Computed values

## FePtO2 [#166]
r2SCAN+U results
states at the Fermi level per eV per atom of its element (Fe 3d): 0.029
states at the Fermi level per eV per atom of its element (Pt 5d): 0.33
states at the Fermi level per eV per atom of its element (O 2p): 0.010

## C12H15ClFN [#4]
r2SCAN+rVV10 results
distance to the next valence band: 0.11 eV

## CaRu2GeP [I4mm]
r²SCAN results
unscreened plasma energy of free electrons: 3.92 eV
least unscreened plasma energy over polarisations: 3.74 eV
lowest plasmon: 18.35 eV
sunlight absorbed by an opaque piece: 53 %
daylight through a 10 nm film: 29 %
width of hyperbolic range: 0.00 eV

## Na2Re3S6 [#15]
r²SCAN results
electron density of states mass: 2.5 m_e
effective density of conduction states at 300 K: 1e+20 per cm³
distance to the next conduction band: 0.03 eV
hole mass: 2.4 m_e
hole density of states mass: 2.2 m_e
effective density of valence states at 300 K: 8.1e+19 per cm³

## Ta2CoRu5B2 [#127]
r²SCAN results
volume: 12.6 Å³ per atom

## Ac2NHTe [#119]
r²SCAN results
electron density of states mass: 0.60 m_e
effective density of conduction states at 300 K: 1.2e+19 per cm³
distance to the next conduction band: 1.66 eV
hole mass: 1.1 m_e
hole density of states mass: 2.5 m_e
effective density of valence states at 300 K: 1e+20 per cm³

## calcium titanate [#14]
r²SCAN results
mean Bader basin volume (Ca): 11.9 Å³
mean Bader basin volume (Ti): 7.8 Å³
mean Bader basin volume (O): 14.9 Å³

## Li2InVF6 [#1]
r2SCAN+U results
nearest neighbours (Li–F): 1.81 Å
nearest neighbours (V–F): 1.87 Å
nearest neighbours (In–F): 2.59 Å